Calculated properties

| Crystal | Symmetry | Method | Isotropic Eliashberg Tc (r2SCAN) [K] | lab value |
|---|---|---|---|---|
| LaTh2 | I4/mmm | isotropic Eliashberg theory in r2SCAN | 9.6 | - |
| ScTiTc2 | Fm-3m | isotropic Eliashberg theory in r2SCAN | 5.0 | - |
| Zr2Nb2MoAl | Cmcm | isotropic Eliashberg theory in r2SCAN | 8.6 | - |
| β″-MgAl3 | - | isotropic Eliashberg theory in r2SCAN | 0.4 | - |
| LiOs2Be7Si2 | P3m1 | isotropic Eliashberg theory in r2SCAN | 4.2 | - |
| Sr2Ru2Rh3B4 | Fmmm | isotropic Eliashberg theory in r2SCAN | 2.5 | - |
| La3Mg2Ag3Cd | Amm2 | isotropic Eliashberg theory in r2SCAN | 2.4 | - |
| Tc2RuC | P-6m2 | isotropic Eliashberg theory in r2SCAN | 1.0 | - |
| L12 TiAl3 | Pm-3m | isotropic Eliashberg theory in r2SCAN | 0.0 | - |
| Pt5InSi | P4/mmm | isotropic Eliashberg theory in r2SCAN | 0.0 | - |
| LaRh3B2 | P6/mmm | isotropic Eliashberg theory in r2SCAN | 6.5 | superconducting temperature 2.82 K (CaCu5 type) |
| AgCdAl8 | R3m | isotropic Eliashberg theory in r2SCAN | 0.3 | - |
| Li2Ca3C4 | I4/mmm | isotropic Eliashberg theory in r2SCAN | 2.9 | - |
| Y2AlSi3 | P6/mmm | isotropic Eliashberg theory in r2SCAN | 4.6 | - |
| Sr3Hg2 | P4/mbm | isotropic Eliashberg theory in r2SCAN | 0.2 | - |
| α-yttrium trialuminide | - | isotropic Eliashberg theory in r2SCAN | 0.0 | - |
| Ra3Au2 | P4/mbm | isotropic Eliashberg theory in r2SCAN | 0.0 | - |
| Zr5Bi3Se | P63/mcm | isotropic Eliashberg theory in r2SCAN | 1.4 | - |
| ReBe4Si | F-43m | isotropic Eliashberg theory in r2SCAN | 8.2 | - |
| Li7Tl | Fm-3m | isotropic Eliashberg theory in r2SCAN | 0.8 | - |
| ZrCuSi2 | P4/nmm | isotropic Eliashberg theory in r2SCAN | 0.3 | - |
| ThBiPo | P4/nmm | isotropic Eliashberg theory in r2SCAN | 0.0 | - |
| ScPdH3 | Cmcm | isotropic Eliashberg theory in r2SCAN | 9.7 | - |
| YScRu2Rh2 | Imm2 | isotropic Eliashberg theory in r2SCAN | 2.4 | - |
| zirconium silicon sulfide | P4/nmm | isotropic Eliashberg theory in r2SCAN | 0.0 | - |
| Pt6ZnGa | Fm-3m | isotropic Eliashberg theory in r2SCAN | 2.3 | - |
| SmRh3B2 | P6/mmm | isotropic Eliashberg theory in r2SCAN | 4.0 | - |
| RaNbO3 | Pm-3m | isotropic Eliashberg theory in r2SCAN | 0.0 | - |
| Sr5Al5Si3H2 | R3m | isotropic Eliashberg theory in r2SCAN | 1.1 | - |
| Sc4PbCBi | I4mm | isotropic Eliashberg theory in r2SCAN | 0.0 | - |
| HfPd2 | I4/mmm | isotropic Eliashberg theory in r2SCAN | 0.0 | - |
| rock salt tin arsenide | - | isotropic Eliashberg theory in r2SCAN | 1.6 | superconducting temperature 3.5 K (NaCl structure) |